Computed values

PET-OMAD-S+D3(BJ) (machine-learned potential) run on In4 Sb2 Se9 in Cm, #8 finished: lowest q = 0 optical phonon frequency ν_opt (minus sign if imaginary) = 42.12 cm-1